r2SCAN run on RbInH2 (Cmcm) finished: calculated least direct gap = 1.24 eV